| Formula | Symmetry | Case | Method | Mean outward shift of the defect site's first shell of neighbours [Å] | Largest shift of a host atom [Å] |
|---|---|---|---|---|---|
| HfSnS₃Te | Cm | neutral V_Hf defect (4-fold site), 24-atom supercell | r²SCAN+D3(BJ) | -0.053 | 1.510 |
| VPdNi₄ | F4̄3m | neutral v_V defect, 24-atom supercell | r2SCAN | 0.020 | 0.029 |
| MgCoB | P4/nmm | neutral V_Mg defect, 24-atom supercell | r2SCAN | -0.008 | 0.148 |
| GdPd₂O₄ | I4₁/a | neutral Gd_Pd defect, 28-atom supercell | PBEsol | 0.207 | 0.237 |